Computed values

r²SCAN on HSE06 geometries predicts that a Pt-on-Si substitution in 4H-SiC (4H polytype, charge 0, spin 1, on the hexagonal site of Si, about Cs symmetry, nucleus: C with 4 Si at 1.88 to 1.89 Å, 4.76 Å from the atom with the most spin) (remark: the ground state is unsure; in a test radical the isotropic part was over 25% off the all-electron value) has an isotropic ¹³C hyperfine coupling a of 9.04 MHz and an axial ¹³C hyperfine coupling b (A∥ = a + 2b) of 1.36 MHz.

r²SCAN+rVV10 gives the reaction C3H8(g) → CH(CH3)2* + H* (dissociative adsorption; CH(CH3)2 goes to the In adatom and H to the N rest atom) at an adatom and the nearest rest atom (bare In and bare N) on clean InN(000-1)-2×2 with In adatoms (1.30 nm² cell) (remark: this method missed its lab check on barriers; a spin crossing wasn't calculated) an activation barrier (from the adsorbed state) of 0.40 eV, a transition-state energy (relative to the separated reactants) of -0.04 eV, a reverse barrier of 2.25 eV and an overall barrier (largest rise from any state to a later one) of 0.40 eV.